Computed values

bare m-ZrO₂(-111) surface, surface Zr atom (bonded to 6 O, and to O of the adsorbate; 1.4 Å below the adsorbate-free surface's top heavy atom; one of 3 alike) beside intact adsorbed Mo(CO)6, surface concentration Γ = 0.75 nm⁻²; r²SCAN ΔSCF on r²SCAN+rVV10 geometries (remark: its lab check passed, but had no case like this; less sure for a transition metal in a compound); initial-state contribution to the Zr 3d5/2 core-level shift relative to the substrate peak 0.03 eV